RbBr·H2O [Pmma] was studied in r²SCAN+rVV10, where its nearest neighbours (O–H) equals 0.98 Å, its nearest neighbours (H–Br) equals 2.35 Å and its nearest neighbours (Rb–O) equals 2.89 Å. Within r²SCAN, potassium dithionate (K2S2O6) [P321] is found to have a nearest neighbours (S–O) of 1.46 Å and a nearest neighbours (K–O) of 2.74 Å. ZnYF5 [C2/c] was studied in r²SCAN, where its nearest neighbours (Zn–F) equals 1.96 Å and its nearest neighbours (Y–F) equals 2.13 Å. Within r²SCAN+rVV10, C8H10BaN4O8 [P-1] is found to have a nearest neighbours (O–H) of 0.98 Å, a nearest neighbours (N–H) of 1.04 Å, a nearest neighbours (C–H) of 1.08 Å, a nearest neighbours (C–O) of 1.24 Å and a nearest neighbours (Ba–O) of 2.69 Å. Fe3Fr2S4 [Ibam] was studied in r²SCAN+rVV10, where its nearest neighbours (Fe–S) equals 2.32 Å and its nearest neighbours (Fr–S) equals 3.59 Å. Within r²SCAN+rVV10, SrCa2PbSe4 [P2/m] is found to have a nearest neighbours (Ca–Se) of 2.97 Å, a nearest neighbours (Pb–Se) of 3.08 Å and a nearest neighbours (Sr–Se) of 3.09 Å. Within r²SCAN+rVV10, GdAuTe2 [P-421m] is found to have a nearest neighbours (Au–Te) of 2.87 Å and a nearest neighbours (Gd–Te) of 2.97 Å. Within r²SCAN+rVV10, C22H28Br2N4O2PdS2 [P-1] is found to have a nearest neighbours (Pd–S) of 2.32 Å and a nearest neighbours (H–Br) of 2.34 Å. Ga2Co4FeV [R-3m] was studied in r²SCAN, where its nearest neighbours (Co–Ga) equals 2.43 Å, its nearest neighbours (V–Co) equals 2.45 Å and its nearest neighbours (Fe–Co) equals 2.48 Å. Within r²SCAN, Ni3Ca3Ge [Cmcm] is found to have a nearest neighbours (Ni–Ni) of 2.40 Å, a nearest neighbours (Ni–Ge) of 2.41 Å and a nearest neighbours (Ca–Ni) of 2.78 Å. Within r²SCAN, SnLa2Ca [P4/mmm] is found to have a nearest neighbours (Ca–Sn) of 3.55 Å and a nearest neighbours (La–La) of 3.55 Å. Within r²SCAN, V5Fe4Co [P4/mmm] is found to have a nearest neighbours (V–Co) of 2.51 Å and a nearest neighbours (V–Fe) of 2.51 Å.